DFT results

When V_O + F near the interface of a-HfO2 on a-InGa3Zn2O8 (5.8 Å from interface 1 on the amorphous HfO2 side) is calculated with HSE06 (remark: one site in one model; a lower structure may be missing; not checked against measurements), the F dissociation energy to interstitial F 4.0 Å into a-HfO2, E_F at the VBM of a-InGa3Zn2O8 is 1.41 eV and the E_b(F) referenced to F interstitial 4.0 Å inside a-HfO2, bound > 0, E_F = midgap of a-InGa3Zn2O8 is 1.41 eV. When an O atom (bonded to 2 Ga and 1 Zn; 2.89 Å from the defect) at an O vacancy (charge 0; the missing O was bonded to 3 Ga; nearest metals Ga at 1.5 Å, Ga at 1.7 Å, Ga at 2.5 Å, Ga at 3.3 Å and Ga at 3.5 Å) in amorphous In-Ga-Zn-O (In:Ga:Zn = 1:4:1) is calculated with LAK on r2SCAN geometries (remark: such values missed their lab check; a learned potential made the glass), the NQCC C_Q for ¹⁷O is 4.01 MHz. We ran transition-state theory on HSE06-D3(BJ)//r2SCAN+rVV10 on the reaction O-MoCl4* + H2O2 → O-MoCl3(OOH)* + HCl (co-reactant's ligand exchange; following O-H* + MoCl5 → O-MoCl4* + HCl; the grafted Mo is bonded to one O of the surface) on α-cristobalite SiO2(101) surface with a single-silanol density of 4.9 nm⁻² (surface supercell of 1.63 nm²) (remark: r2SCAN+rVV10 missed its lab check on barriers; a lower path may exist; the products lie above the transition state; the saddle may be that of another motion) and found that its log10 of the reaction rate per free site in s⁻¹ from the gas at 1 Torr and 100 °C is 1.4, its log10 of the reaction rate per free site in s⁻¹ from the gas at 1 Torr and 200 °C is 1.4, its log10 of the reaction rate per free site in s⁻¹ from the gas at 1 Torr and 300 °C is 1.4, its log10 of the reaction rate per free site in s⁻¹ from the gas at 1 Torr and 400 °C is 1.5, its log10[k(100 °C)/s⁻¹], starting from the adsorbed state is 2.1 and its log10[k(200 °C)/s⁻¹], starting from the adsorbed state is 4.6. We ran LAK + Landauer transport on tungsten substituting for Sc at the Σ11 (113)[1-10] symmetric tilt grain boundary in L1₂ Al3Sc (1.81 solutes per nm² of boundary) (remark: the same calculation in r2SCAN missed its lab check on pure metals' clean boundaries; may not be converged) and found that its increase in resistance-area product over the clean boundary is -0.2 fΩ m², its specific resistance (resistance × area) is 1.58 fΩ m², its 1 − T̄ (T̄ = mean electron transmission probability) is 47.4 % and its conductance per area from the Landauer formula is 0.3002 ×10¹⁵ S/m². We ran rev-vdW-DF2 on the PtSSe-on-ZrS2 bilayer with the PtSSe layer ordered S-Pt-Se upward, in the intermediate stacking midway between AbC AcB and AbC BaC (stacking sequence read from the bottom up, capital letters denote anions, lattice-matched by strain) (remark: not checked against measurements) and found that its electrostatic potential difference (vacuum above minus vacuum below) is 645.4 mV. We ran PBEsol + non-self-consistent spin-orbit coupling on rescaled r2SCAN geometries on a freestanding (10-10) thin film (t = 0.84 nm) of hexagonal molybdenum monophosphide (space group P-6m2) (6 atomic layers thick, different top and bottom surfaces, ordered adsorption of O (9.7 atoms/nm²) on the P-terminated top only, conduction along [0001] at 300 K) (remark: not checked against measurements) and found that its ballistic electrical conductance per unit width with a rigid -0.2 eV shift of the Fermi level is 8.37 G₀/nm, its ballistic electrical conductance per unit width with a rigid -0.1 eV shift of the Fermi level is 6.37 G₀/nm, its ballistic electrical conductance per unit width with a rigid +0.1 eV shift of the Fermi level is 4.23 G₀/nm and its ballistic electrical conductance per unit width with a rigid +0.2 eV shift of the Fermi level is 4.18 G₀/nm. We ran r2SCAN+rVV10 on a free-standing (100) slab of polar orthorhombic (Pca21) Hf0.5Zr0.5O2 with 6 cation layers (polar axis c, Hf and Zr in alternate planes, 1×2 cell, bare, doped with 1 N for O and 1 F for O per 51 Å² cell, dopants in the outermost cation layer at the face with the lower vacuum level before doping) (remark: not checked against measurements; the doped film is only metastable) and found that its average change in bond vectors upon doping, cation layer 1 counted from the side whose vacuum level is higher before doping is 0.01 angstrom, its average change in bond vectors upon doping, cation layer 2 counted from the side whose vacuum level is higher before doping is 0.01 angstrom, its average change in bond vectors upon doping, cation layer 3 counted from the side whose vacuum level is higher before doping is 0.02 angstrom, its average change in bond vectors upon doping, cation layer 4 counted from the side whose vacuum level is higher before doping is 0.04 angstrom, its average change in bond vectors upon doping, cation layer 5 counted from the side whose vacuum level is higher before doping is 0.16 angstrom and its average change in bond vectors upon doping, cation layer 6 counted from the side whose vacuum level is higher before doping is 0.25 angstrom. We ran r²SCAN on Eu-doped tetragonal (P42/nmc) ZrO2 with Eu on 6.25% of cation sites and compensating vacancies on 1.56% of O sites (relaxed lattice parameters and positions (zero stress), one Zr30Eu2O63 SQS, no configurational averaging) (remark: not checked against measurements) and found that its pseudocubic short-axis length is 5.115 angstrom, its intermediate pseudo-cubic cell parameter is 5.124 angstrom and its max(a_pc, b_pc, c_pc) is 5.214 angstrom. We ran rev-vdW-DF2 on the band of the wag of SiH2 bonded to C and Ge (mixed with the rock of CH3 bonded to Si; Si-C stretch of CH3 bonded to Si; one mode per cell) at the reacting site after the step SiH3CH3(g) → SiH2CH3* + H* (at the two atoms of one dimer (bare Ge and bare Ge)) on clean 2×1-reconstructed Ge(001) surface (simulation cell of 2.6 nm²) (remark: the product may have lower forms) and found that its harmonic frequency ω is 642 1/cm. We ran r2SCAN+rVV10//rev-vdW-DF2 on MoBr4(ads) on Si-terminated t-MoSi2(112) (Cl precoverage = 8.1 nm⁻²) (A = 1.24 nm²) (remark: the same calculation in rev-vdW-DF2 missed its lab check on clean surfaces; the surface itself rearranges; the layer has a lower arrangement that the search missed; may include a further rebuilding of the surface) and found that its chemisorption or physisorption energy (negative if bound) is -0.45 eV. When Ru substituting for Si at the coincidence interface of tetragonal MoSi2(110) with Si-terminated 3C-SiC(111) (substituting for Si 0.6 Å from the interface plane, one solute atom per 0.71 nm², matched at 4:9 surface cells, rotated by 0.1°, SiC strained by -2% and -2.3%) is calculated with r²SCAN (remark: not checked against measurements; an idealized interface, with no sites tried inside the SiC; may not be fully relaxed), the segregation energy from substitutional solution in the MoSi2 bulk (negative when the solute is bound) is -2.73 eV. When an aluminum substitutional on titanium paired with a hydrogen interstitial defect (Al_Ti–H_i) in tetragonal strontium titanium oxide (space group I4/mcm) (charge +1, spin 1/2, about C1 symmetry, nucleus: O with 2 Ti at 1.93 to 2.00 Å and 2 Sr at 2.65 to 2.66 Å, 2.8 Å from the atom with the most spin) is calculated with HSE06 (remark: some of the distortion may be the host's own), the ¹⁷O A_iso is -7.05 MHz, the ¹⁷O dipolar hyperfine coupling T (A∥ = a_iso + 2T) is -5.99 MHz, the oxygen-17 quadrupole coupling constant (QCC) is -1.35 MHz, the η_EFG is 0.61, the N↑ − N↓ in the atom's Voronoi cell is 0.034 electrons and the integrated s spin density inside the atomic PAW sphere is 0.001 electrons.